DFT results

Formula & Space group & Case & Theory & Calculated band gap [eV] \\
\hline
BeSiCS & - & ultrathin sheet & LDA (VWN) & 0.38 \\
ordered PbS0.5Se0.25Te0.25 & No. 6 & - & TPSS & 0.41 \\
ordered GaTe0.5Se0.5 & - & ultrathin sheet & r2SCAN+rVV10 & 1.65 \\
ZrSnS2Se2 & No. 17 & 2 + 2 superlattice & PBE & 1.50 \\